Simulation summary

## TlSe-type InGaSe₂(100) surface, 4.0 Å slab
PBEsol results
valence band maximum below the vacuum level: 5.3 eV